Calculated properties

With rev-vdW-DF2//r2SCAN+rVV10, we obtain for the reaction O-H* + MgCp2 → O-Mg(C5H5)* + CpH (first ligand exchange) on α-phase Al$_2$O$_3$(0001) surface after hydroxylation, with an areal density of bridging OH of 15.3 nm⁻² (1.37 nm² cell) (remark: r2SCAN+rVV10 missed its lab check on barriers; a higher saddle may lie on the way) an activation energy with respect to the adsorbed reactant of 0.85 eV, a saddle-point energy relative to the separated reactants of -0.23 eV, an E$_a$,rev (from an intermediate) of 0.97 eV and an overall activation energy, largest rise from any state to a later one, with desorption included of 0.85 eV. Calculations on the reaction C3H9Si* + H2O → C3H10OSi + H* at a full inhibitor layer of (dimethylamino)trimethylsilane (bound by SiMe3(NMe2) + H* → SiC3H9* + C2H7N; 3.4 per nm²) on amorphous TiO$_2$ with 4.1 OH/nm² (1.46 nm² cell) with HSE06-D3(BJ)//r2SCAN+rVV10 (remark: r2SCAN+rVV10 missed its lab check on layers' densities and losses; one patch of a glass that a learned potential made) yield an energy barrier with respect to the adsorbed state of 1.28 eV, an E$_{TS}$ − E(separated reactants) of 0.90 eV, a ΔE$_{rxn}$ (separated reactants → adsorbed products) of -0.28 eV, a reaction energy from the separated reactants to the separated products of 0.84 eV and a desorption energy of the gaseous by-product of 1.12 eV. Calculations on the etch step (*Si)2SiH2 → the surface without it + SiH2(g) (SiH2 leaving; once the site has reacted with 1 H2) on H-Si(100) surface (2×1, 1 H on each dimer atom) (1.18 nm² cell) with HSE06-D3(BJ)//r2SCAN+rVV10 (remark: r2SCAN+rVV10 missed its lab check on barriers; no saddle was found) yield a reaction barrier height of 4.98 eV. With ωB97M-V//r2SCAN+rVV10, we obtain for the reaction C8H11O3Si* + H* → C8H12O3Si at a full inhibitor layer of trimethoxy(phenyl)silane (bound by SiPh(OMe)3 + H* → SiC8H11O2* + CH4O; 2.1 per nm²) on amorphous SiO$_2$ with 4.1 OH/nm² (1.45 nm² cell) (remark: r2SCAN+rVV10 missed its lab check on layers' densities and losses; one patch of a glass that a learned potential made; the reference surface relaxed to a lower form; the slab has a lower form) a barrier height of 1.80 eV, a reaction energy excluding product desorption of 1.72 eV, a reaction energy to the separated products of 3.01 eV and a desorption energy of the gaseous by-product of 1.29 eV. With HSE06-D3(BJ)//r2SCAN+rVV10, we obtain for the reaction Ge (second layer) + Si (top layer) → Ge (top layer) + Si (second layer) (direct exchange between the top two layers; the two bonded atoms swap places directly, with no adatom or vacancy to help) on clean Si(001)-2×1, strained by −1.5% in its plane (2.29 nm² cell) (remark: not checked against measurements; a bare dimer is flat rather than buckled in some state; its electronic state is in doubt) a forward activation energy of 1.58 eV and a reverse activation energy of 1.77 eV. With HSE06-D3(BJ)//r2SCAN+rVV10, we obtain for the reaction O-H* + MoO2Cl2 → O-MoO2Cl* + HCl on hydroxylated monoclinic ZrO2(-111), with 4.5 bridging OH per nm² (1.33 nm² cell) (remark: r2SCAN+rVV10 missed its lab check on barriers; a higher saddle may lie on the way; includes a rearrangement of the surface; the saddle covers only part of the step) an energy barrier with respect to the adsorbed state of 0.56 eV. With r2SCAN+rVV10, we obtain for the reaction O-H* + BCl3 → O-BCl2* + HCl on amorphous Si$_2$N$_2$O substrate exposing 1.7 NH$_2$, 3.4 OH and 3.4 NH sites per square nanometer (1.18 nm² cell) (remark: this method missed its lab check on barriers; a lower path may exist; a proton moves first, over the path's highest saddle; includes a surface proton's move; its edge-sharing tetrahedra may be unusually reactive; one patch of a glass that a learned potential made; the slab has a lower form) an energy barrier with respect to the adsorbed state of 0.25 eV. Calculations on the reaction C4H12NOSi* + H* → C4H13NOSi at a full inhibitor layer of bis(dimethylamino)dimethylsilane (bound by SiMe2(NMe2)2 + H* → SiC4H12N* + C2H7N; 1.4 per nm²) on OH-covered Cu$_2$O(100) (5.6 bridging OH per nm²), a model for native Cu oxide (1.43 nm² cell) with r2SCAN+rVV10 (remark: this method missed its lab check on layers' densities and losses; a higher saddle may lie on the way; the saddle may be that of another motion) yield a barrier height of 1.94 eV.